DFT results

compound, symmetry, system, method, result
TiNbW2Al12, No. 47, -, r2SCAN meta-GGA, formation energy -0.32 eV/atom
Mn6SiGeC2, No. 121, -, r2SCAN meta-GGA, a 5.242 Å; c lattice constant 8.351 Å; ρ_calc 6.575 g/cc; average nearest-neighbor distance 2.069 Å; minimum first-shell coordination distance d_min of Si 2.440 Å; maximum first-shell bond length around silicon 2.621 Å
IrRu5, No. 65, under 12 GPa pressure, MACE-MPA-0 (machine-learned potential), V/N 13.7 Å³ per atom
V3Mo2, No. 166, -, RPA@r2SCAN, formation energy -0.10 eV/atom